Crystal & Symmetry & Case & Theory & Computed minimum direct band gap [eV] \\
\hline
Be1 Cd2 Se1 Te2 & Imm2 & (010) slab, film 4.3 angstroms in thickness & HSEsol & 2.415 \\